DFT results

Crystal	System	Functional	Remark	NQCC C_Q for ¹⁷O [MHz]
amorphous InGaZnO4 of low density (4.75 g/cm³)	O atom (bonded to 1 In and 2 Ga; 3.76 Å from the defect) at an O vacancy (charge +2; the missing O was bonded to 1 In, 1 Ga and 1 Zn; nearest metals Zn at 2.0 Å, In at 2.3 Å, Ga at 2.9 Å, Zn at 3.2 Å and Ga at 3.3 Å)	HSE06 on r2SCAN geometries	such values missed their lab check; a learned potential made the glass	4.59